At the SevenNet-0 (machine-learned potential) level, monoclinic InSbP₂O₈ (C2/m) shows a volume per atom of 15 Å^3/atom.